Compound	Symmetry	System	Functional	Theoretical band gap [eV]	experiment
ordered CdS0.25Se0.5Te0.25	C2/m	-	DFT-HSE06	0.00	-
InAl5N6	P31m	-	DFT-r2SCAN	3.60	-
cubic Ca2Ge	-	+1.5% (001) biaxial strain	WC	0.52	-
SrAl2P2	P63/mmc	-	DFT-r2SCAN	0.38	-
Ga2S3	Imm2	+1% (001) biaxial strain	DFT (LDA)	1.25	unstrained Ga2S3 (Cc): band gap = 2.8 eV
Sr2MnSnO6	I4/m	same cell size and shape as Sr2TiSnO6	r2SCAN+rVV10	1.03	-
Hf2GeN	P63/mmc	+2.4% biaxial strain in the (0001) plane, other dimensions held	DFT-HSE06	0.00	-
MgCd	P4/mmm	on the lattice of PdCd	DFT-HSE06	0.00	-